| compound | case | method | remark | mean Cl-Zr ICOHP (added Cl bonded to 1 Zr) [eV] | mean Cl-Zr bond order ICOBI (added Cl bonded to 1 Zr) |
|---|---|---|---|---|---|
| initially clean m-ZrO$_2$(001) with 11.2 HCl/nm² adsorbed (rearranged structure) | simulation cell with a 1.07 nm² cross-section parallel to the surface | r2SCAN+rVV10 | a rebuilt layer, which a real surface needn't reach; from a provisional projection | -4.31 | 0.77 |